First-principles data

Ta3VO10 [Pm] by DFT (PBE) -> computed band gap 1.41 eV
HfZr2TaSi4 [Pmmm], at 3 GPa by DFT (PBEsol) -> computed band gap 0.00 eV
Ga3ScO6 [Cm], -2.4% biaxial strain in the (001) plane by DFT (PBE) -> computed band gap 2.63 eV
GaAlBi2 [P3m1], on the lattice of GaAlSb2 by HSE06 hybrid DFT -> computed band gap 0.00 eV
TiNi2Zn [Fm-3m] by LAK -> computed band gap 0.00 eV
ScAlO3 [R3m] by GW (G0W0 from PBE) -> computed band gap 4.76 eV
MoReS4 [P-3m1], at 1 GPa by DFT-LDA -> computed band gap 0.00 eV
cuprite Cu2O by HSE06 hybrid DFT -> computed band gap 2.22 eV [experiment: band gap 2.1 eV (direct)]